When Ti3Ni2In3 (P-62m) is calculated with r2SCAN, the In 5p orbital occupancy per atom is 2.5 and the centroid of the occupied In 5p PDOS (EF = 0) is -3.18 eV.
When Cs3Cr2Br7 (I4/mmm) is calculated with r²SCAN+U+rVV10, the magnetisation μ0M is 0.24 T and the P(EF) is 100 %.
When C18H12CuN2O2 (#14) is calculated with r²SCAN+rVV10, the N 2p orbital occupancy per atom is 3.5, the centroid of the occupied N 2p PDOS (E_VBM = 0) is -5.63 eV, the H 1s orbital occupancy per atom is 0.7, the centroid of the occupied H 1s PDOS (E_VBM = 0) is -6.47 eV, the Cu 3d orbital occupancy per atom is 9.3 and the centroid of the occupied Cu 3d PDOS (E_VBM = 0) is -2.69 eV.
When ZrInNiSe3 (#63) is calculated with r2SCAN, the mean Bader effective charge QB of Ni is 0.25 e, the mean Bader effective charge QB of In is 0.73 e, the mean Bader effective charge QB of Zr is 1.92 e and the mean Bader effective charge QB of Se is -0.97 e.
When SnCuAc2O6 (#12) is calculated with r²SCAN shifted to the HSE06 gap, the RI (long-wavelength limit) is 2.02, the ε_inf is 4.07, the index of refraction n for 589 nm light is 2.06, the zero-frequency electronic birefringence Δn(0) is 0.078, the optical birefringence at 589 nm is 0.090 and the reciprocal dispersive power is 33.
We ran r2SCAN on HfNb2Au (P4mm) and found that its shear modulus G is 48.1 GPa, its Young modulus is 131 GPa, its Poisson's ratio ν is 0.36, its density ρ is 12.5 g/cm³, its hydrostatic bulk modulus is 161 GPa and its AU is 0.08.
When BiGe5Te4 (#139) is calculated with r²SCAN+rVV10, the unscreened plasma frequency is 3.72 eV, the Fermi-surface rms average of vF is 7.38 ×10⁵ m/s, the bulk resistivity × electron mean free path is 29.9 ×10⁻¹⁶ Ω m², the ωp,min is 3.09 eV, the plasma frequency along the direction where it is highest is 4.00 eV and the ρ0λ along the best axis is 28.7 ×10⁻¹⁶ Ω m².
When Zn11Ca3 (#71) is calculated with r2SCAN, the Ca 3d partial density of states at the Fermi level per eV per Ca atom is 0.53 and the Zn 3d partial density of states at the Fermi level per eV per Zn atom is 0.006.
We ran r²SCAN + spin-orbit coupling on C14H12S6 (#15) and found that its valence-band spin splitting is 0.00 meV, its α (VB spin splitting) is 0.00 eV Å, its conduction-band spin splitting is 0.00 meV and its conduction-band spin-splitting constant α is 0.00 eV Å.
We ran r2SCAN on Sn4Pt2La3 (#12) and found that its imaginary dielectric function ε2 (interband only) at 3 eV is 11 and its imaginary dielectric function ε2 (interband only) at 5 eV is 9.2.
We ran r2SCAN on Pt5CaP (#123) and found that its imaginary dielectric function ε2 (interband only) at 3 eV is 17 and its imaginary dielectric function ε2 (interband only) at 5 eV is 8.0.
We ran HSE06 on PuCaKBr6 (#163) and found that its calculated lowest direct bandgap is 3.62 eV.
When CuSrAsF (#129) is calculated with r2SCAN (remark: metallic, and in good metals electrons carry most of the heat), the Pugh's ratio B/G is 1.96, the longitudinal speed of sound is 4.50 km s⁻¹, the speed of sound (transverse waves) is 2.48 km s⁻¹, the average sound speed v_avg is 2.76 km s⁻¹, the characteristic Debye temperature Θ is 313 K and the minimal lattice thermal conductivity (k_min) is 0.76 W/(m·K).
We ran HSE06 on ScTlF4 (#15) and found that its calculated band gap is 5.50 eV.
When TiCuSn4 (P4/mcc) is calculated with r2SCAN, the DOS(EF) (with SOC) is 0.44 per eV per atom.
We ran r2SCAN on AuNi4Y2Ge3 (#115) and found that its Ge 4s orbital occupancy per atom is 1.4, its centroid of the occupied Ge 4s PDOS (EF = 0) is -9.26 eV, its Ge 4p orbital occupancy per atom is 3.2 and its centroid of the occupied Ge 4p PDOS (EF = 0) is -3.49 eV.
When SrNaI2Br (#11) is calculated with r²SCAN+rVV10, the m*_DOS (electrons) is 0.90 m_0, the conduction band effective density of states Nc at 300 K is 2.1e+19 cm^-3, the energy of the next conduction band above the lowest one is 0.01 eV, the effective mass of holes is 2.7 m_0, the mh* (DOS) is 4.1 m_0 and the effective DOS Nv (T = 300 K) is 2e+20 cm^-3.
We ran r²SCAN+U+rVV10 on Mn2TlBr6 (#162) and found that its size of the spin moment per manganese atom with spin-orbit interaction included is 4.48 μB.
When LaTa3O9 (C2/m) is calculated with r2SCAN, the energy above the convex hull is 16 meV atom⁻¹, the crystal binding energy relative to isolated atoms is 7.40 eV per atom, the density ρ is 7.49 g/cm³, the formation energy with SOC is -3.296 eV per atom and the E_coh (SOC) is 7.29 eV per atom.
We ran r2SCAN on SnCo3N (#227) and found that its Co 3d orbital occupancy per atom is 7.8, its centroid of the occupied Co 3d PDOS (EF = 0) is -1.86 eV, its Sn 5s orbital occupancy per atom is 1.5, its centroid of the occupied Sn 5s PDOS (EF = 0) is -7.93 eV, its Sn 5p orbital occupancy per atom is 2.7 and its centroid of the occupied Sn 5p PDOS (EF = 0) is -3.51 eV.
When Zr14HfSc (#38) is calculated with r2SCAN, the Sc 3d partial density of states at the Fermi level per eV per Sc atom is 0.68, the Hf 5d partial density of states at the Fermi level per eV per Hf atom is 0.87 and the Zr 4d partial density of states at the Fermi level per eV per Zr atom is 0.85.
When MgHf2ZrN (P4/mmm) is calculated with r2SCAN, the real dielectric function ε1(633 nm) is 2.0 and the Im(ε) at 633 nm is 19.
We ran r2SCAN on Ca2Zn3Ga4Si (P-4m2) and found that its calculated band gap is 0.00 eV.
We ran r²SCAN + spin-orbit coupling on C19H18ClNO (#2) and found that its r2SCAN+SOC band gap is 2.96 eV.